DFT results

formula & space group & case & theory & remark & VBM depth below vacuum [eV] \\
\hline
DyBO3 & C2/c & (010) surface & DFT-r2SCAN & 4f levels left out & 6.4 \\
tetragonal ZnTiN2 & P-4m2 & (112) slab & DFT-r2SCAN & - & 4.4 \\
tetragonal MgHfN2 & I4_1/amd & (100) slab & DFT-r2SCAN & - & 4.1 \\
orthorhombic Y3FeO6 & Cmc2_1 & (110) slab & DFT-r2SCAN & - & 4.7 \\
hexagonal Li3Ga2N3 & P6_3mc & (10-10) slab & DFT-r2SCAN & - & 2.8 \\
tetragonal Cu2SiO4 & I4_1/amd & (110) slab & r2SCAN+U & - & 7.1 \\
trigonal Dy2O2Se & P-3m1 & (01-11) slab & DFT-r2SCAN & 4f levels left out & 4.9 \\
orthorhombic Pb3Pt2Sn5O20 & Cmmm & (010) slab & DFT-r2SCAN & - & 7.0 \\
Cu9O8(O2) & P21/c & (100) surface & r2SCAN+U+rVV10 & - & 8.2 \\
Ca2BeSb2 & I-42d & (100) surface & DFT-r2SCAN & - & 3.9 \\
monoclinic In2GeTe6 & C2/c & (10-1) slab & r2SCAN+rVV10 & - & 5.4 \\
layered LiCrO2 & R-3m & (0001) slab & DFT-r2SCAN & - & 2.3 \\
hexagonal LaAl3C3 & P6_3/mmc & (10-10) slab & r2SCAN+rVV10 & - & 3.6 \\
monoclinic CuMg5O6 & C2/m & (10-1) slab & DFT-r2SCAN & - & 4.3 \\
monoclinic Na4CuSc2In3ZrS12 & P2_1/m & (001) slab & r2SCAN+rVV10 & - & 5.9 \\
PbSb2O6-type SrSb2O6 & - & (0001) slab & r2SCAN+rVV10 & - & 5.0 \\